Task: estimate the r²SCAN+rVV10 result for bis(acetylacetonato)dicarbonylruthenium adsorbed on a full inhibitor layer of (dimethylamino)trimethylsilane (bound by SiMe3(NMe2) + H* → SiC3H9* + C2H7N; 2.8 per nm²), less one molecule per cell, on amorphous SiO2 with 4.1 OH per nm² (1.45 nm² cell) (remark: crowded by its periodic images; one patch of a glass that a learned potential made; the slab has a lower form).
Answer: closest approach of the molecule's H to any surface Si atom 2.98 Å, vertical position of the precursor's Ru atom relative to the topmost non-hydrogen atom of the unperturbed layer, positive above 2.8 Å and total Bader charge of the adsorbed molecule 0.00 e